Computed values

[r2SCAN+rVV10] C9H10O4 [P1]: elastic constant C44 = 9.3 GPa, elastic constant C55 = 22.6 GPa, elastic constant C66 = 7.0 GPa, elastic constant C14 = -1.5 GPa, elastic constant C15 = 9.9 GPa, elastic constant C16 = -0.8 GPa
[r2SCAN+rVV10] Cs2MgU2Te6 [C2/m]: N(E_F) including spin-orbit coupling = 0.21 per eV per atom
[r2SCAN meta-GGA] K3Na(SeO4)2 [C2/c]: calculated min. direct gap = 4.70 eV
[r2SCAN meta-GGA] bismuth scandium fluoride (BiScF₆) [R-3, no. 148]: elastic shear modulus = 13.5 GPa, Young's modulus E = 23.7 GPa, Poisson's ratio (μ) = -0.12, mass density = 4.33 g/cc, bulk modulus (K) = 3.1 GPa, universal anisotropy factor A_U = 9.9